At the r²SCAN+rVV10 level, a shorted capacitor of polar (Pca21) Hf0.5Zr0.5O2 (001) between Mo(110) electrodes (8 cation planes thick, ordered alloy, bcc Mo strained to fit the film, abrupt single-domain model, polarization counted from cubic fluorite, with La in place of all the outermost cations and 1/2 O removed for each outermost cation at its top interface, polarized toward the top interface, at the interface that the polarization points toward) (remark: not checked against measurements; the film reconstructed here) shows a 2D density of O(film)···Mo(electrode) close contacts of 7.6 per nm², a shortest O(film)–Mo(electrode) distance of 2.08 Å, an average length of interfacial contacts between O atoms of the film and Mo atoms of the electrode of 2.24 Å, a 2D density of La(film)···Mo(electrode) close contacts of 34.1 per nm², a shortest La(film)–Mo(electrode) distance of 3.04 Å and an average length of interfacial contacts between La atoms of the film and Mo atoms of the electrode of 3.62 Å.
At the CCSD(T)//ωB97X-D3(BJ) level, the gas-phase dissociative electron attachment e⁻ + AlH2(CF3) → AlH(CF3) + H⁻ (remark: not checked against measurements) shows a thermochemical threshold E_th(0 K) of 2.87 eV.